Simulation summary

Calculations on ordered InP0.5As0.5 (Pm) with RPBE yield a harmonic mean of the directional hole effective masses of 0.080 mₑ. Calculations on an ultrathin sheet of BiSb3Se2Te4 (Pm) (1-layer slab) with PBEsol+D3 (remark: doubtful) yield a harmonic mean of the directional hole effective masses of 0.234 mₑ.